DFT results

Mn3NaGe4O12 (Im-3, #204) by r2SCAN → ρ 5.76 g/cm³, decomposition energy ΔE_d (compound minus competing phases) 98 meV/atom, E_coh 4.84 eV atom⁻¹, N(E_F) 0.69 per eV per atom
ZnTiB2O6 (R-3, #148) by r2SCAN → ρ 4.21 g/cm³, decomposition energy ΔE_d (compound minus competing phases) 37 meV/atom, E_coh 6.16 eV atom⁻¹
SrZrN2 (strontium zirconium nitride) (R-3m, #166) by r2SCAN → ρ 5.89 g/cm³, decomposition energy ΔE_d (compound minus competing phases) -85 meV/atom, E_coh 5.82 eV atom⁻¹
Na2FeBr4 (sodium iron bromide) (Cmmm, #65) by r2SCAN+U → ρ 3.53 g/cm³, decomposition energy ΔE_d (compound minus competing phases) 12 meV/atom